First-principles data

gas-phase reaction Pt(CO)3(PH3) → Pt(CO)3 + PH3 by a collision-limit estimate on ωB97M-V//PBE0-D3(BJ) (remark: not checked against measurements) => log10 of an upper bound on the high-pressure rate constant in s⁻¹ (200 °C) 11.2, log10 of an upper bound on the high-pressure rate constant in s⁻¹ (300 °C) 12.3, log10 of an upper bound on the high-pressure rate constant in s⁻¹ (400 °C) 13.1
hydrogenated amorphous silicon carbonitride (SiCN:H) with 39% H (modelled as Si36N22C28H54), one CH4 molecule, at one cell's bottleneck, centred 1.97 Å from the nearest atom of the undisturbed glass, closest contact H to H 1.91 Å by transition-state theory on r²SCAN+rVV10 (remark: not checked against measurements; the glass is a bond-switching model; one of the path's saddles is unconfirmed, so the barrier may be too low; uncertain by an order of magnitude or more; a real film may be far more permeable) => log10 of the permeability in mol/(m s Pa) (that cell's, dilute gas, 25 °C) -27.9, log10 of the permeability in mol/(m s Pa) (that cell's, dilute gas, 200 °C) -23.2, log10 of the permeability in mol/(m s Pa) (that cell's, dilute gas, 400 °C) -20.8
Sb-doped 3C-SiC (F-43m, 7.6×10²⁰ cm⁻³, 1.56% of C sites substituted), periodic array of neutral dopants, at the undoped r2SCAN lattice, no spin-orbit coupling by TASK on r²SCAN geometries (remark: not checked against measurements) => Fermi level above the conduction band edge (undoped host with as many electrons in jellium) 0.451 eV
gas-phase oxidative addition Rh(MeCp) + NH3 → RhH(MeCp)(NH2) by ωB97M-V//ωB97X-D3(BJ) (remark: this method missed its lab check on transition metals' reaction enthalpies) => reaction enthalpy at 298 K -109.2 kJ/mol, Gibbs energy of reaction at 100 °C and 1 bar -48.0 kJ/mol, Gibbs energy of reaction at 200 °C and 1 bar -31.5 kJ/mol, Gibbs energy of reaction at 300 °C and 1 bar -15.1 kJ/mol, Gibbs energy of reaction at 400 °C and 1 bar 1.1 kJ/mol
HN(CH3)2 adsorbed on the Mo (110) facet by rev-vdW-DF2 => shortest bond from adsorbate N to surface Mo 2.33 Å, C-N bond length within the adsorbate 1.48 Å
amorphous InGaZnO4 of low density (5.53 g/cm³), O atom (neighbours Ga at 1.86 Å (which has 4 O), In at 2.20 Å (6 O), In at 2.22 Å (5 O), In at 2.29 Å (5 O)), defect-free, quenched sample 1, 1 eV broadening, energy scale calibrated to ZnO's measured peak by r²SCAN with a full core hole (remark: such values missed their lab check; a learned potential made the glass) => onset of the O K-edge absorption (where the cross-section reaches 0.25 Mb) 531.97 eV, centroid of the O K-edge absorption (over 528 to 548 eV) 538.55 eV, peak energy of the O K-edge absorption (1st of 3 peaks) 533.6 eV, peak energy of the O K-edge absorption (2nd of 3 peaks) 537.4 eV, peak energy of the O K-edge absorption (3rd of 3 peaks) 539.4 eV
amorphous oxide of Ga and Zn in the atomic ratio 5:1, Zn atom (bonded to 4 O at 2.01 to 2.15 Å), defect-free, quenched sample 1 by r²SCAN (remark: such values missed their lab check; a learned potential made the glass; the sign means little, as η is near 1) => quadrupole coupling C_Q of ⁶⁷Zn 15.5 MHz, field-gradient asymmetry η 1
amorphous In-Ga-Zn oxide (In:Ga:Zn = 1:1:4), O atom (neighbours Zn at 1.95 Å (which has 4 O), Zn at 1.97 Å (3 O), Zn at 2.00 Å (4 O), In at 2.30 Å (5 O); 1.88 Å from the defect) at an O vacancy (charge +2; the missing O was bonded to 1 In and 3 Zn; nearest metals In at 2.0 Å, Zn at 2.4 Å, Zn at 2.4 Å, Zn at 2.5 Å and Zn at 3.1 Å) by HSE06 ΔSCF on r²SCAN geometries (remark: not checked against measurements; a learned potential made the glass; without the cell's charged background, about 0.2 eV higher per unit of positive charge) => core-level O 1s binding-energy shift (relative to its element's mean in the defect-free film) 0.62 eV
bare Si(100), with buckled dimers (p(2×2)), reaction HfCl3* → HfCl2* + Cl* (further dissociation; following HfCl4 → HfCl3* + Cl*; the grafted Hf is bonded to two Si of the surface), 1.18 nm² cell by rev-vdW-DF2//r²SCAN+rVV10 (remark: not checked against measurements) => reaction energy -0.14 eV, reaction energy (to the product, at the best site found) -0.29 eV
amorphous oxide of In and Zn in the atomic ratio 5:1, In atom (bonded to 6 O at 2.13 to 2.31 Å), defect-free, quenched sample 1 by HSE06 on r²SCAN geometries (remark: such values missed their lab check, which had only other elements; a learned potential made the glass) => quadrupole coupling C_Q of ¹¹⁵In -27 MHz
AlCl3 on the fluorinated (111) surface of bixbyite In2O3 carrying 3.4 bridging F atoms per nm², coverage 0.56 per nm², intact by r²SCAN+rVV10 in VASP (remark: not checked against measurements; counts from the monomer, though the vapour can be largely dimers; a bond of the surface opens) => adsorption energy (negative if bound) -2.86 eV
H interstitial in amorphous Ga2O3, 180-atom sample no. 3 by DD-PBE0 + transition-state theory with r²SCAN prefactors (remark: a learned potential made the glass; the activation energy is too high, to judge by measurements) => log10 of the defect's diffusivity in cm²/s (at 100 °C, Fermi level at the conduction band minimum, with trapping at charge -1) -27.7, log10 of the defect's diffusivity in cm²/s (at 200 °C, Fermi level at the conduction band minimum, with trapping at charge -1) -22.0, log10 of the defect's diffusivity in cm²/s (at 300 °C, Fermi level at the conduction band minimum, with trapping at charge -1) -18.3, log10 of the defect's diffusivity in cm²/s (at 400 °C, Fermi level at the conduction band minimum, with trapping at charge -1) -15.7
amorphous SiO2 with 4.1 OH/nm², reaction Ru(acac)2(CO)2 → Ru(acac)2(CO)* + CO (Ru(acac)2(CO)2 = bis(acetylacetonato)dicarbonylruthenium), 1.45 nm² cell, gas at 10 Pa by transition-state theory on r²SCAN+rVV10 (remark: this method missed its lab check on sticking probabilities; one patch of a glass that a learned potential made; the slab has a lower form; with estimated vibrations) => log10 of the prefactor of the reaction from the adsorbed state in s⁻¹ (250 °C) 12.8, log10 of the rate constant of the reaction from the adsorbed state in s⁻¹ (250 °C) -7.5
gallium monophosphide (GaP) (F-43m, cubic), tellurium on a phosphorus site at an antiphase domain boundary lying on (110), after sliding sideways from the ideal structure, charge +1 by HSE06 on r²SCAN geometries (VASP) (remark: not checked against measurements; the reference site may not be converged) => segregation energy (on the site nearest the fault plane, negative if bound) 0.292 eV, segregation energy (on the lowest site near the fault, negative if bound) -0.013 eV
gas-phase reaction InMe2(OMe) → InMe2 + OMe by PBE0-D3(BJ) => In-O distance to the leaving ligand in the reactant 2.006 Å, total Wiberg-Mayer bond order to the leaving ligand 0.75, relaxed force constant of the bond that breaks 267 N/m, Bader charge on the leaving ligand in the reactant -0.69 e, electronic dissociation energy to unrelaxed fragments 343 kJ/mol
Al_4 on clean NiAl(110), lowest flat-lying form by r²SCAN+rVV10 => shortest Al-Al distance within the cluster 2.52 Å, shortest distance to a surface Ni atom 2.30 Å, net Hirshfeld spin moment on the cluster 0.0 μB, adhesion energy against the free cluster frozen in this shape (positive if bound) 9.31 eV